At the GFN1-xTB (tight binding) level, Ge2Sn2Si3C (space group Amm2, No. 38) shows a highest Γ-point phonon frequency of the simulation cell of 502.6 cm-1. At the rev-vdW-DF2 level, iron cobalt germanide (Fe3Co4Ge) (space group P4/mmm, No. 123) shows an average DOS within approximately ±0.2 eV of the Fermi level of 0.840 states/eV per atom, a spin polarization near the Fermi level of -56.23 % and a maximum local spin moment of 2.784 μ_B.